Calculated properties

Compound  Symmetry  Theory  Shear modulus (Hill average) [GPa]  Young's modulus (Hill average) [GPa]  Elastic constant C11 [GPa]  Elastic constant C12 [GPa]  Elastic constant C13 [GPa]  Elastic constant C33 [GPa]
Co₂VSi₃  #115  PET-OMat-S (machine-learned potential)  62.90  167.3  262.7  105.9  125.8  236.7